DFT results

CsVBr6 in C2/m, on the lattice of CsVCl6
functional: DFT-HSE06
remark: doubtful
theoretical band-gap energy: 1.17 eV